DFT results

Within r²SCAN, PdGa₂₆As₂₇ in F4̄3m, no. 216 is found to have a magnetic moment of 0.0 μB/atom.
Within r²SCAN, La₂Ti₂SiO₉ in P2₁/c, no. 14 is found to have a magnetic moment of 0.0 μB/atom.
Within r²SCAN, Ni₉InSb₂ in P4/mmm, no. 123 is found to have a magnetic moment of 0.0 μB/atom.
Mg4In in I4/m was studied in r²SCAN, where its magnetic moment equals 0.0 μB/atom.
Within r²SCAN, kesterite Ag₂ZnSiSe₄ is found to have a magnetic moment of 0.0 μB/atom.
InSb₃F₁₈ in P3̄c1, no. 165 was studied in r²SCAN, where its magnetic moment equals 0.0 μB/atom.
Cu₂Ga₂Se₃S in C2, no. 5 was studied in HSE06, where its magnetic moment equals 0.0 μB/atom.
Within r²SCAN, MgAl₁₀O₁₆ in Cm, no. 8 is found to have a magnetic moment of 0.0 μB/atom.
kesterite Cu₂MgSnS₄ was studied in r²SCAN, where its magnetic moment equals 0.0 μB/atom.
Within r2SCAN+rVV10, Sc2Pt9Sb in P4/mmm is found to have a magnetic moment of 0.0 μB/atom.
Within r2SCAN+U, CrGeO₄ in Cmmm, no. 65 is found to have a magnetic moment of 0.3 μB/atom.
Within PBEsol, Cu₅Ge in R32, no. 155 is found to have a magnetic moment of 0.0 μB/atom.
Within r2SCAN+U, M-type hexaferrite BaFe₁₂O₁₉ is found to have a magnetic moment of 0.6 μB/atom. Experiment gives BaFe12O19 (P63/mmc) a saturation moment per atom of 0.613 μB.
Within r2SCANh, TiZn8Ge3Si4P16 in I-4 is found to have a magnetic moment of 0.0 μB/atom.
Within r2SCAN+rVV10, OsPS in P2₁/c, no. 14 is found to have a magnetic moment of 0.0 μB/atom.
Within r2SCAN+rVV10, Cs₂PbO₂ in P1̄, no. 2 is found to have a magnetic moment of 0.0 μB/atom.
Within HSEsol, Sc₂Ti₂O₇ in C2/m, no. 12 is found to have a magnetic moment of 0.0 μB/atom.
BaCaPb in Pnma, no. 62 was studied in r²SCAN, where its magnetic moment equals 0.0 μB/atom.
Ca₂AuSi₃ in Fmmm, no. 69 was studied in r²SCAN, where its magnetic moment equals 0.0 μB/atom.
Within r2SCANh, EuMoO4 in I41/a is found to have a magnetic moment of 1.2 μB/atom.
Ni₂VTe₃ in P6₃/mmc, no. 194 was studied in r²SCAN (remark: the magnetic order is undecided), where its magnetic moment equals 0.0 μB/atom.
Within r²SCAN, SrPbGeO₅ in P1̄, no. 2 is found to have a magnetic moment of 0.0 μB/atom.
Within r2SCAN+rVV10, Lu₄GaS₃ in I4/mmm, no. 139 is found to have a magnetic moment of 0.0 μB/atom.
NaYO₂ in R3̄m, no. 166 was studied in r²SCAN, where its magnetic moment equals 0.0 μB/atom.
PdAu₇ in Fm3̄m, no. 225 was studied in r2SCAN+rVV10, where its magnetic moment equals 0.0 μB/atom.
Within r2SCAN+rVV10, Ba2SiSe4 in P21/m is found to have a magnetic moment of 0.0 μB/atom.
Within r2SCAN+rVV10, Ca3ZnO in Pm-3m is found to have a magnetic moment of 0.0 μB/atom.
Within r2SCAN+rVV10, Mg4TiN4 in P-1 is found to have a magnetic moment of 0.0 μB/atom.
Within HSE06+D3, CuGeAsTe in R3m is found to have a magnetic moment of 0.0 μB/atom.
Within r²SCAN, Er₂CuSb₄ in P4̄m2, no. 115 (remark: 4f moments left out) is found to have a magnetic moment of 0.0 μB/atom.
PdV₂O₆ in P1̄, no. 2 was studied in r²SCAN, where its magnetic moment equals 0.0 μB/atom.
Within HSE06, SrPb₃S₄ in Pm3̄m, no. 221 is found to have a magnetic moment of 0.0 μB/atom.